DFT results

[r2SCAN] PtFePdNi (P2/m): lowest optical-branch frequency at the BZ center (negative for an imaginary mode) = 73.31 1/cm
[PET-OMat-S (machine-learned potential)] Sc2PdZn (Fm-3m): lowest optical-branch frequency at the BZ center (negative for an imaginary mode) = 65.92 1/cm
[PBEsol] Ba2Cu2Cd2O5 (C2/m): lowest optical-branch frequency at the BZ center (negative for an imaginary mode) = 57.34 1/cm
[PET-OMat-S (machine-learned potential)] Ni2NbGe2 (I4/mmm): lowest optical-branch frequency at the BZ center (negative for an imaginary mode) = 130.4 1/cm
[LDA] VFe2Al (Fm-3m), +1% biaxial strain in the (001) plane: lowest optical-branch frequency at the BZ center (negative for an imaginary mode) = 231.2 1/cm
[PET-OMat-S (machine-learned potential)] AgCoCu2Al6 (P3m1): lowest optical-branch frequency at the BZ center (negative for an imaginary mode) = 74.40 1/cm
[PET-OMat-S (machine-learned potential)] Au3Ag6Sn2Bi (P3m1): lowest optical-branch frequency at the BZ center (negative for an imaginary mode) = 13.47 1/cm
[PBEsol] Ca2CdSeO6 (Fm-3m): lowest optical-branch frequency at the BZ center (negative for an imaginary mode) = -240.0 1/cm, optical anisotropy Δn (ne − no) = 0.000
[PBEsol] Li8Se3SO16 (P2): lowest optical-branch frequency at the BZ center (negative for an imaginary mode) = 37.26 1/cm, absorption edge at α = 10 μm⁻¹ = 4.689 eV, optical reflectance for 589 nm light = 8.089 %, optical constant n at 589 nm = 1.795, absorption index k at 589 nm = 0.000, optical constant n at 193 nm = 1.982
[PET-OMat-S (machine-learned potential)] ZnY2Cu2 (P4/mbm): lowest optical-branch frequency at the BZ center (negative for an imaginary mode) = 46.97 1/cm
[MACE-MPA-0 (machine-learned potential)] Pd2AgSn (P4/mmm): lowest optical-branch frequency at the BZ center (negative for an imaginary mode) = 60.34 1/cm
[PBEsol] Mn7Sn (I4/mmm) (remark: not the ground state; doubtful): lowest optical-branch frequency at the BZ center (negative for an imaginary mode) = 141.9 1/cm
[MACE-MPA-0 (machine-learned potential)] Sr4SnGeO8 (Cmmm): lowest optical-branch frequency at the BZ center (negative for an imaginary mode) = -27.83 1/cm
[MACE-MPA-0 (machine-learned potential)] lithium monouranate (Cmmm) (remark: doubtful: it relaxed to a cell whose proportions differ from the given one's by over 8%): lowest optical-branch frequency at the BZ center (negative for an imaginary mode) = -106.7 1/cm
[SevenNet-l3i5 (machine-learned potential)] Na2Zn2SbAs (P-4m2): lowest optical-branch frequency at the BZ center (negative for an imaginary mode) = 42.82 1/cm
[MACE-MPA-0 (machine-learned potential)] Sc3Se2S2 (C2/m): lowest optical-branch frequency at the BZ center (negative for an imaginary mode) = 104.2 1/cm